Crystal  Space group  System  Functional  Result
Pb2ZnWO6  Fm-3m  -  PET-OMAD-S (machine-learned potential)  longitudinal acoustic velocity (polycrystalline average) 4.601 km/s; polycrystalline shear wave velocity 2.167 km/s; Debye temperature ΘD from the average sound velocity 311.4 K
GaHg2CuTe4  I-4  -  HSE06  mean atomic volume 31.2 Å3/atom
NiRu2Hf3  I4/mmm  I4/mmm-ordered, unlike-pair fraction 56%  vdW-DF-C09  near-Fermi-level density of states (DOS, window half-width ≈ 0.4 eV) 0.606 states/eV per atom
Sn3Ni3Pd  Cm  -  PET-OMat-S (machine-learned potential)  mean atomic volume 17.2 Å3/atom
Al3CuCo3Ag  P4mm  -  PBEsol  magnetization M 0.43 μB per atom
AlFeCo2  Fm-3m  (110)-plane biaxial strain: +0.8%  PBEsol  mean atomic volume 11.2 Å3/atom
CuDyOSe  P4/nmm  (100)-plane biaxial strain: -2.25%  r²SCAN  max. atomic spin moment ms 4.806 μB
CrCs3O8  I-42m  -  TM  max. atomic spin moment ms 1.150 μB; median optical transition energy 8.502 eV